Within DFT (PBEsol), ordered Zr$_{0.5}$Ti$_{0.5}$AgCuIn in P$\bar{4}$m2 is found to have a bulk modulus of 126 GPa.

Within PET-OMat-S (machine-learned potential), SrLa2Au in P4mm is found to have a bulk modulus of 25 GPa.

Within DFT (PBEsol), ordered AgGa$_{1.5}$Al$_{1.5}$ in R32 is found to have a bulk modulus of 83 GPa.

Within HSE06 hybrid DFT, Nb3V2Ge in Cmmm is found to have a bulk modulus of 191 GPa.

Au$_{3}$TaSSe$_{3}$ in R3m was studied in PET-MAD-S 1.6+D3(BJ) (machine-learned potential), where its bulk modulus equals 46 GPa.

Ta$_{5}$Mo$_{3}$ in Im$\bar{3}$m was studied in MACE-MPA-0 (machine-learned potential), where its bulk modulus equals 247 GPa.

Within PET-OMAD-S (machine-learned potential), LaIrAl$_{5}$ in P4/mmm is found to have a bulk modulus of 96 GPa.

ordered MgSe$_{0.5}$Te$_{0.5}$ in R$\bar{3}$m was studied in HSE06 hybrid DFT, where its bulk modulus equals 58 GPa.

Within PET-MAD-S 1.6 (machine-learned potential), ordered Lu$_{2}$Te$_{0.5}$S$_{2.5}$ in Pm is found to have a bulk modulus of 51 GPa.

Within PET-OMat-S (machine-learned potential), Pt2CuIn in Pmmm is found to have a bulk modulus of 168 GPa.

Within DFT (PBEsol), AlGa$_{2}$PAs$_{2}$ in I$\bar{4}$m2 is found to have a bulk modulus of 75 GPa.

SrMg$_{2}$Hf$_{2}$O$_{7}$ in I4/mmm was studied in DFT (PBEsol), where its bulk modulus equals 158 GPa.

Within MACE-MPA-0 (machine-learned potential), Mg$_{7}$S$_{3}$Te$_{4}$ in Imm2 is found to have a bulk modulus of 43 GPa.

TaMoCo4 in F-43m was studied in DFT (PBEsol), where its bulk modulus equals 287 GPa.

Within rVV10, CdMnSn in P4/nmm (remark: not the ground state) is found to have a bulk modulus of 56 GPa.

SnSi3O8 in Pmmm was studied in rigid-ion Morse (force field), where its bulk modulus equals 284 GPa.